Simulation summary

| formula | symmetry | system | functional | remark | result |
|---|---|---|---|---|---|
| AlHI₂(ads) → AlHI(ads) + I(ads) on CoAl(110) with mixed Al/Co termination | - | - | optB88-vdW//rev-vdW-DF2 | the same calculation in rev-vdW-DF2 missed its lab check; the barrier may be too low, as DFT didn't follow the whole path | ETS − E(gas-phase reactant) -3.11 eV |
| reaction Mo(N(CH3)2)(NH3)* → Mo(N(CH3)2)* + NH3* on Mo/N-terminated β-Mo2N(001) | - | - | harmonic transition-state theory on r²SCAN+rVV10//rev-vdW-DF2 | the same calculation in rev-vdW-DF2 missed its lab check on barriers | log10(kf/s⁻¹) at 200 °C 5.6; log10(kf/s⁻¹) at 300 °C 6.9; log10(kf/s⁻¹) at 400 °C 7.7 |
| bare Pt(111) | - | one impact of a neutral 6.8 eV Xe atom, incident at 45° from the normal, on a line that passes 1.84 Å from Pt at the top and 1.91 Å from Pt at the top, slab at 0 K, depths below the host's highest atom, negative above it | r²SCAN molecular dynamics | one trajectory, not a mean | kinetic energy of the substrate at t = 393.5 fs 1.33 eV |
| gas-phase dissociative electron attachment e⁻ + SiMe2(OSiMe3)2 → (CH3)2SiOSi(CH3)2OSi(CH3)3⁻ (rearranged) + CH3 | - | parent molecule: octamethyltrisiloxane | r²SCAN-D4//ωB97X-D3(BJ) | not checked against measurements | reaction threshold energy from thermochemistry at 0 K 2.72 eV |
| amorphous WO3 with 4.1 OH per nm² (a model of tungsten's native oxide) | - | bis(cyclopentadienyl)ruthenium adsorbed, 1.46 nm² cell | transition-state theory on HSE06-D3(BJ)//r²SCAN+rVV10 | not checked against measurements; one patch of a glass that a learned potential made | activation energy for molecular desorption from the Arrhenius equation at 250 °C 0.77 eV; log10 k_des (k_des in s⁻¹) for desorption of the intact molecule at 150 °C 7.7; log10 k_des (k_des in s⁻¹) for desorption of the intact molecule at 250 °C 9.5; log10 k_des (k_des in s⁻¹) for desorption of the intact molecule at 350 °C 10.6; log10 k_des (k_des in s⁻¹) for desorption of the intact molecule at 450 °C 11.5 |
| alpha-Sb₂Te₃ | - | ruthenium in an interstitial position | DFT-HSE06 | an unsure finite-size correction; a lower state may be missing; spin-orbit coupling matters here, and is left out; less sure for a partly filled d or f shell; a charge may not be stable; this method missed its lab check | transition level ε(-2/+1) measured from the VBM 0.20 eV; transition level ε(-2/+1) measured down from the CBM 0.23 eV |
| clean Cu(111) surface | - | reaction HfCp(NMe2)3 → Hf(C5H5)(NMe2)2* + NMe2* (HfCp(NMe2)3 = (cyclopentadienyl)tris(dimethylamido)hafnium) at a full inhibitor layer of pyrrole (bound by pyrrole → C4H4N* + ½ H2; 4.0 per nm²), less one molecule per cell,, 1.48 nm² cell, gas at 10 Pa | transition-state theory on optB88-vdW//r²SCAN+rVV10 | not checked against measurements; a surface atom is drawn up, over an unknown barrier; from a constrained structure, not a true saddle; the inhibitors move aside, over an unknown barrier; with estimated vibrations | decadic logarithm of the rate coefficient in s⁻¹ for reaction out of the adsorbed state at 250 °C -3.6 |
| gaseous GeHMe3 | - | - | PBE0-D3(BJ) | - | magnitude of the dipole moment 0.51 D; HOMO energy, E_HOMO -8.25 eV; calculated HOMO-LUMO energy gap 8.06 eV; zero-point correction 308.7 kJ mol⁻¹; standard absolute molar entropy, 298 K 348 J/(mol K); harmonic frequency of the strongest IR band 845 cm-1 |
| amorphous In-Ga-Zn oxide (In:Ga:Zn = 1:3:6) | - | hydroxyl's H at interstitial H (charge -1; with two electrons trapped on metals) | LAK on r²SCAN geometries | such values missed their lab check, which had only other elements; a learned potential made the glass; some sites may ionize in a larger cell; some sites include a lasting rearrangement of the glass; most sites are probably less stable than at charge +1 | ²H quadrupole coupling e²qQ/h (C_Q), average magnitude over 16 sites 0.246 MHz; ²H quadrupole coupling e²qQ/h (C_Q), smallest magnitude among 16 sites 0.182 MHz; unsigned quadrupolar coupling C_Q of the ²H nucleus, greatest value among 16 sites 0.303 MHz; site-to-site variation in the absolute ²H quadrupole coupling constant C_Q (1σ, 16 sites) 0.037 MHz; site-averaged ²H NMR quadrupolar coupling magnitude C_Q (6 sites whose oxygen is bonded to 1 gallium and 2 zinc neighbours) 0.238 MHz; size of the quadrupole coupling C_Q of ²H (mean over the 3 sites where its O is bonded to 2 Zn) 0.246 MHz |
| Zn_Ga point defect in suspended monolayer GaSe | - | - | dielectric-dependent range-separated hybrid r²SCAN | - | equilibrium charge state at midgap -1 e; most positive stable charge state 1 e; q_min (stable charge states) -1 e |
| clean W(110) surface | - | reaction C4H12NSi* + H2O → C4H13NSi + OH* at a full inhibitor layer of bis(dimethylamino)dimethylsilane (bound by SiMe2(NMe2)2 → SiC4H12N* + C2H6N*; 1.3 per nm²), 1.48 nm² cell | optB88-vdW//r²SCAN+rVV10 | r2SCAN+rVV10 missed its lab check on layers' densities and losses | reaction energy to the fully separated products, referenced to the separated reactants 1.09 eV; ΔE, separated reactants → separated products, annealed surface 0.95 eV |
| InGaZnO₄ quenched into the amorphous state at 3 K ps⁻¹ | - | O atom (bonded to 1 In, 1 Ga and 1 Zn; 3.62 Å from the defect) at interstitial H (charge -1; as a hydroxyl; nearest metals Zn at 2.5 Å, Ga at 2.7 Å, Ga at 2.8 Å, Zn at 2.8 Å and In at 2.9 Å) | HSE06 on r²SCAN geometries | such values missed their lab check; a learned potential made the glass; metals trap two of the electrons, and in HSE06 such forms are almost never as stable as charge +1 | ¹⁷O quadrupolar coupling constant C_Q 5.30 MHz |
| amorphous HfO₂ with 6.7 OH/nm² | - | reaction [C4H9O3P]H* + HfCp(NMe2)3 → [C4H9O3P]Hf(C5H5)(NMe2)2* + HNMe2 (HfCp(NMe2)3 = (cyclopentadienyl)tris(dimethylamido)hafnium) at a full inhibitor layer of butylphosphonic acid (bound by BuPO3H2 + OH* → PC4H10O3* + H2O; 3.3 per nm²), less one molecule per cell,, 1.19 nm² cell, gas at 10 Pa | transition-state theory on ωB97M-V//r²SCAN+rVV10 | not checked against measurements; from a constrained structure, not a true saddle; one patch of a glass that a learned potential made; with estimated vibrations | log10 of the site-normalized net reaction rate in s⁻¹ at 150 °C, with competing channels neglected 3.0; log10 of the site-normalized net reaction rate in s⁻¹ at 250 °C, with competing channels neglected 1.1; log10 of the site-normalized net reaction rate in s⁻¹ at 350 °C, with competing channels neglected -0.2 |
| 0.5 ML O(3-fold hollow)/Mo(110)-(2×1) | - | F atom (bonded to 3 Mo of the surface) of reacted SiF4 (split into F3Si (on O) and F (on Mo)), coverage 0.89 per nm² | RPBE ΔSCF on r²SCAN+rVV10 geometries | its lab check passed, but had no case like this; other products may be lower | F 1s binding energy (referenced to the Fermi level, calibrated to one measured line) 684.31 eV |
| OH-terminated α-cristobalite SiO₂(101) with 4.9 single Si-OH groups per nm² | - | band of the Si-H stretch of SiH3 bonded to O (3 modes per cell) at the reacting site after the step O-H* + SiH3(NiPr2) → O-SiH3* + HNiPr2, 1.6 nm² cell | DFT-PBEsol | not checked against measurements; the product may have lower forms; rough, from few k-points | infrared band strength per cell, summed over the two in-plane axes 370 km/mol |
| adsorbed OH on clean CoSi₂(111) with a Si–Co–Si triple layer as the outermost layer | - | coverage 0.91 per nm², intact | RPBE | - | minimum O-Si distance between adsorbate O and surface Si 1.73 Å |
| dissociative electron attachment to gas-phase SnCl₃(O₂CH) yielding rearranged SnCl₂(O₂CH)⁻ and Cl | - | - | B2GP-PLYP-D3(BJ)//ωB97X-D3(BJ) | not checked against measurements | reaction threshold energy from thermochemistry at 0 K -0.60 eV |
| reaction Ti(CH3)* + H* → Ti* + CH4* on Si-terminated TiSi(210) (axes b < c < a) | - | - | harmonic transition-state theory on optB88-vdW//rev-vdW-DF2 | the same calculation in rev-vdW-DF2 missed its lab check on barriers; the saddle is only one stage's, and another may be higher; DFT didn't follow the whole path | 200 °C forward rate constant per site at unit coverages, log10(k/s⁻¹) 7.8; 300 °C forward rate constant per site at unit coverages, log10(k/s⁻¹) 8.8; 400 °C forward rate constant per site at unit coverages, log10(k/s⁻¹) 9.6; log10 of the reverse reaction rate per site in s⁻¹ at unit coverages and 300 °C 10.8 |
| protonolysis reaction B(CH₃)₃(g) + HCOOH(g) → B(CH₃)₂(OCHO)(g) + CH₄(g) | - | - | PW6B95-D3(BJ)//ωB97X-D3(BJ) | the same calculation in ωB97M-V missed its lab check on activation energies | enthalpy of activation at 298 K (singlet pathway, from separated reactants) 34.9 kJ mol⁻¹ |
| wurtzite AlN with 4.17% Li and 8.33% Si on the cation sublattice | - | stress-free, one quasi-random Al42Si4Li2N48 cell | r²SCAN+rVV10 | - | density 3.252 g/cm3; effective frequency of polar phonons polarised perpendicular to c 673 cm-1; effective polar phonon frequency along c 616 cm-1 |
| SnO2 (P42/mnm) with Nb on 2.08% of the Sn sites (5.7×10²⁰ cm⁻³) | - | periodic array of neutral dopants, at the undoped r2SCAN lattice, no spin-orbit coupling | TASK on r²SCAN geometries | not checked against measurements; dopant states pin the Fermi level, so the carrier count is an estimate | height of the Fermi level above the conduction band bottom 0.656 eV |
| 4H-SiC | No. 186 | pair made of silicon-site arsenic and silicon-site magnesium, 4H polytype, charge +1, Cs symmetry, local vibrational mode: the highest of 4, mostly of atoms other than the defect's Mg, in a phonon gap | DFT-r2SCAN | its lab check passed, but had no case like this | harmonic frequency 700 cm-1; harmonic vibrational wavenumber after ²⁴Mg → ²⁶Mg substitution of the defect Mg atom 698 cm-1; harmonic vibrational frequency with carbon-13 substituted for carbon-12 at a neighbouring site 2.07 Å from the defect's magnesium atom 681 cm-1 |
| [Ta(C₄H₄O₆)(OH)₃(H₂O)] = [Ta(C₄H₃O₆)(OH)₃]⁻ + H₂O + H⁺ in water | - | ligand, in any protonation state: L-tartrate | LC-ωPBE-D3(BJ)/SMD//B3LYP-D4 with no outer waters and a literature proton hydration energy | the same calculation in ωB97M-V/SMD missed its lab check; the method's mean absolute error on like measurements is 4.1 log units | negative base-10 logarithm of the acid dissociation constant at 25 °C 0.5 |
| gaseous MoCl2(PMe3) | - | name: dichloro(trimethylphosphine)molybdenum | ωB97M-V//ωB97X-D3(BJ) | a ground state's spin is unsure | energy of the optimised anion relative to the vertically formed anion -0.30 eV |
| Al₂MgO₄ spinel | No. 227 | magnesium-site lanthanum, with the pure elements as reservoirs | DFT-HSE06 | a lower state may be missing; a hybrid suits this metal reservoir poorly; not checked against measurements | defect formation enthalpy with the Fermi energy at midgap 0.81 eV; thermodynamically stable charge state at EF = E_VBM + Eg/2 1 e; formation energy at the VBM for charge state +1 -2.79 eV |
| gas-phase dissociative ionization e⁻ + ReO3(OMe) → ReO2(OMe) + O⁺ + 2 e⁻ | - | - | PBE0-D3(BJ)//ωB97X-D3(BJ) | not checked against measurements | reaction threshold energy from thermochemistry at 0 K 19.70 eV |
| gaseous Si3Cl8 | - | name: octachlorotrisilane | PBE0-D3(BJ)//ωB97X-D3(BJ) | this method's mean absolute error is over its lab check's limit | EA (adiabatic) 1.68 eV |
| F/Mo₅Si₃(110) adlayer system with atomic F on the Si termination | - | 1.01 nm² cell | rev-vdW-DF2 | not checked against measurements; the surface itself rearranges; at best metastable in rev-vdW-DF2 | mean energy of formation per adsorbate from F₂(g) at 15.9 per nm² -3.54 eV |
| gas-phase protolysis Rh(C2H4)2(acac) + CH3OH → Rh(C2H4)2(CH3O) + Hacac | - | Hacac: acetylacetone (enol), acac: acetylacetonate | PBE0-D3(BJ)//ωB97X-D3(BJ) | the same calculation in ωB97M-V missed its lab check on transition metals' reaction enthalpies | enthalpy of reaction at 298 K 123.7 kJ mol⁻¹ |
| amorphous phase of In-Ga-Zn-O with 2:1:2 cation stoichiometry | - | O atom (bonded to 1 In, 1 Ga and 2 Zn; to 1 In and 2 Zn without the defect; 2.62 Å from the defect) at an O vacancy holding two H (charge 0; as two H on metals; the missing O was bonded to 2 In and 2 Zn; nearest metals In at 2.2 Å, In at 2.2 Å, Zn at 2.6 Å, Zn at 3.1 Å and In at 3.7 Å) | DFT-r2SCAN | such values missed their lab check; a learned potential made the glass; the sign means little, as η is near 1 | ¹⁷O quadrupolar coupling constant C_Q -1.43 MHz; quadrupolar asymmetry 1 |
| monoclinic ZrO₂ | - | zirconium-site gold | r²SCAN with HSE06 band edges | a charge may not be stable; such peaks were too low in GaN | PL band maximum ħω_max for radiative capture of a VBM hole in charge state -2 2.26 eV |
| Cd adatom on a free-standing h-BN monolayer with a 21.8° 5-7 grain boundary with B-B bonds | - | - | rev-vdW-DF2 on r²SCAN+rVV10 geometries | not checked against measurements | crossing barrier from the upper face to the lower face, with the landed adatom as initial state 7.52 eV; out-of-plane diffusion barrier across the sheet from the bottom side, from the landing site 7.53 eV |